| Formula | Case | Theory | Remark | Energy of the transition state less that on the clean surface, both relative to the gas [eV] |
|---|---|---|---|---|
| CH3CH2I* → CH3CHI* + H* on acac-precovered Rh(111) (1.9 acac/nm²) | 1.57 nm² cell, acac: acetylacetonate | optB88-vdW//rev-vdW-DF2 | the same calculation in rev-vdW-DF2 missed its lab check on clean surfaces' barriers; the clean surface's cell may differ in width; the clean surface's value is doubtful | 0.60 |
| reaction Ru(CH3)Cp(CO)2* + H* → RuCp(CO)2* + CH4* on Ru(0001) precovered with 10.1 H per nm² | 1.59 nm² surface supercell | optB88-vdW//rev-vdW-DF2 | the same calculation in rev-vdW-DF2 missed its lab check on clean surfaces' barriers; the search may have missed a lower arrangement of the layer; the clean surface's value is doubtful; the clean surface's cell may differ in width | 0.29 |
| reaction MoCp2Cl2* + H* → MoCpCl2* + CpH* on Mo(110) precovered with 11.4 H per nm² | 1.75 nm² surface supercell | r2SCAN+rVV10//rev-vdW-DF2 | the same calculation in rev-vdW-DF2 missed its lab check on clean surfaces' barriers; the clean surface was searched harder than the layer; only an estimate, as no saddle converged; it binds differently on the clean surface; the clean surface's cell may differ in width; the clean surface's value is doubtful | 1.04 |